Simulation summary

crystal & space group & system & method & remark & effective mass of electrons [m_0] & observed \\
\hline
zinc-blende CdS & F-43m & +2% uniaxial strain along [110] & mBJ & - & 0.25 & unstrained CdS (P63mc): electron mass 0.2 m_e (300 K) \\
ScAl$_3$B$_2$N$_6$ & P3m1 & at 10 GPa & r2SCAN & - & 0.97 & - \\
Ba$_4$CuAuAs$_2$ & P4/mmm & - & LDA+U & doubtful: the gap is so narrow that the bands may be inverted & 0.11 & - \\
C$_8$H$_6$Se$_2$ & P2$_1$/c & at 1 GPa & LDA & doubtful & 1.64 & - \\
C10H14O4Pt & P-1 & -2.4% biaxial strain in the (001) plane & r²SCAN+rVV10 & - & 2.20 & - \\
RhC6N6H3 & P-31m & - & r2SCAN & doubtful & 1.97 & - \\
LiBiOSe & P4/nmm & - & r2SCAN & - & 0.27 & - \\
RbCdCO$_3$H & P$\bar{6}$m2 & on the lattice of KCdCO3H & r2SCAN & - & 0.37 & - \\
Cd2AlIn3S8 & R-3m & - & r²SCAN+rVV10 & - & 0.16 & - \\
SrPtF$_6$ & Fm$\bar{3}$m & +3% biaxial strain in the (001) plane & HSE06 & doubtful & 1.62 & - \\
HgMg$_2$S$_2$Se & R3m & - & r2SCAN & - & 0.16 & - \\
BaPdS$_2$ & Cmcm & - & LDA & - & 0.55 & - \\